Simulation summary

With PBE, we obtain for Sr₄Se₃S (Pm3̄m, no. 221) a ΔH_f of -2.08 eV atom⁻¹.